DFT results

According to r2SCAN, Pb4VO5(BO3) [P21/c] has an electron mass (along b) of 3.6 m_e, an electron mass (at 4° from the normal to the bc plane) of 5.3 m_e and an electron mass (at 4° from c) of 7.4 m_e.